{"formula": "methylated a-SiO2 (SiOCH model) with 2.8 Si-CH3 and 1.4 OH per nm²", "case": "reaction OH* + APTES → C9H22NO3Si* + H2O (APTES = (3-aminopropyl)triethoxysilane), 1.45 nm² slab cell, gas phase at 10 Pa", "xc": "transition-state theory on HSE06-D3(BJ)//r²SCAN+rVV10", "remark": "r2SCAN+rVV10 missed its lab check on sticking probabilities; one patch of a glass that a learned potential made; the slab may have a lower form; with estimated vibrations", "log10 of the net rate per site in s⁻¹ at 150 °C, ignoring competing reactions": -8.9, "log10 of the net rate per site in s⁻¹ at 250 °C, ignoring competing reactions": -7.9, "log10 of the net rate per site in s⁻¹ at 350 °C, ignoring competing reactions": -7.6, "log10 of the net rate per site in s⁻¹ at 450 °C, ignoring competing reactions": -7.3}
{"formula": "β-Si3N4(0001) with 6.0 OH and 6.0 NH per nm²", "case": "reaction O-H* + MoO2(acac)2 → O-MoO2(acac)* + Hacac (MoO2(acac)2 = bis(acetylacetonato)dioxomolybdenum), 1.50 nm² cell, gas at 10 Pa", "xc": "transition-state theory on HSE06-D3(BJ)//r²SCAN+rVV10", "remark": "r2SCAN+rVV10 missed its lab check on sticking probabilities; the slab has a lower form", "log10 of the net rate per site in s⁻¹ at 150 °C, ignoring competing reactions": 3.6, "log10 of the net rate per site in s⁻¹ at 250 °C, ignoring competing reactions": 3.3, "log10 of the net rate per site in s⁻¹ at 350 °C, ignoring competing reactions": 2.3, "log10 of the net rate per site in s⁻¹ at 450 °C, ignoring competing reactions": 1.6}